DFT results

With LAK, we obtain for Ga3AsSb2 in Imm2 (+3.6% shear strain between [010] and [001]) a calculated E_gap of 0.59 eV. With r2SCAN, we obtain for Zr6AlSiC4 in P-6m2 (remark: doubtful: it includes the strain energy of another functional's geometry) a formation enthalpy of -0.94 eV/atom. With MACE-MPA-0 (machine-learned potential), we obtain for GaAlO3 in R3c a mean atomic volume of 9.3 Å3/atom. With PBE, we obtain for Mn2PtPd in Pmmm a net magnetization of 0.00 μB/atom. Calculations on GaAl3B2P6 in Cm (-1.5% biaxial strain in the (100) plane) with HSE06@PBE yield a calculated E_gap of 1.41 eV. With SevenNet-l3i5 (machine-learned potential), we obtain for TiW2TaSi4 in Pmm2 a mean atomic volume of 15.0 Å3/atom. With PBE, we obtain for CoNi3Si8 in R-3m (+0.5% biaxial strain in the (0001) plane) a mean atomic volume of 13.3 Å3/atom. With SevenNet-0 (machine-learned potential), we obtain for GeSi2 in P-3m1 (-1% biaxial strain in the (0001) plane) a lowest Γ-point phonon frequency excluding acoustic modes (imaginary reported as negative) of 81.90 cm^-1.